{"compound": "hexagonal C2 Mo1 Ta1", "space_group": "P-6m2, #187", "method": "r2SCAN+rVV10", "density of states within about 0.4 eV of the Fermi energy [states/eV per atom]": 0.479}
{"compound": "trigonal Ca1 H2 O2", "space_group": "P-3m1, #164", "method": "PBE0@PBE", "computed E_gap [eV]": 6.92}
{"compound": "RuCo", "space_group": "R-3m", "method": "DFT (PBEsol)", "remark": "not the ground state", "mean atomic volume [Å3/atom]": 11.9}
{"compound": "Mg3Sb2", "space_group": "P-3m1", "system": "neutral Li interstitial, 45-atom cell, Mg-rich", "method": "PET-OMat-S (machine-learned potential)", "formation enthalpy [eV]": -0.37}
{"compound": "rhombohedral N2 Si1 Zn1", "space_group": "R3m, #160", "method": "DFT-LDA", "formation energy from the elements [eV per atom]": -0.82}
{"compound": "InGaPAs", "space_group": "R3m", "system": "Ge substituting for P, 1 in 7", "method": "SevenNet-l3i5 (machine-learned potential)", "substitutional energy [eV]": 0.92}
{"compound": "zinc-blende AlN", "system": "substitutional phosphorus on the nitrogen site (P_N), substituted fraction x = 1/27", "method": "r2SCAN meta-GGA", "computed largest eigenvalue gap in the neighborhood of the Fermi level [eV]": 2.828, "computed E_gap (HOMO-LUMO) [eV]": 2.828, "experimental value": "undoped AlN (zincblende, F-43m): band gap 5.4 eV (0 K)"}
{"compound": "cubic SrF2", "method": "PET-MAD-S 1.6 (machine-learned potential)", "formation energy from the elements [eV per atom]": -4.28, "experimental value": "formation enthalpy -1216.3 kJ/mol, or -4.202 eV/atom (298 K)"}
{"compound": "Al", "system": "neutral vacancy (Va_Al), 36-atom supercell, elemental reference states", "method": "EAM (force field)", "formation enthalpy [eV]": 0.69, "experimental value": "Al (fcc, Fm-3m): vacancy formation energy 0.66 eV (quenching)"}
{"compound": "cubic Cl6 K1 Rb1 Ti1", "space_group": "F-43m, #216", "method": "DFT (PBEsol)", "computed largest eigenvalue gap in the neighborhood of the Fermi level [eV]": 2.070, "computed E_gap (HOMO-LUMO) [eV]": 2.070}
{"compound": "orthorhombic Ge2 Pd1 Pt1", "space_group": "Pmn2_1, #31", "system": "(010) surface, thickness t = 17.4 Å", "method": "DFT (PBEsol)", "remark": "doubtful: it includes the strain energy of another functional's geometry", "surface energy [J m⁻²]": 1.60}
{"compound": "rhombohedral Ga1 In3 P4", "space_group": "R3m, #160", "method": "r2SCAN meta-GGA", "a-axis length [Å]": 4.096, "unit cell dimension c [Å]": 40.22}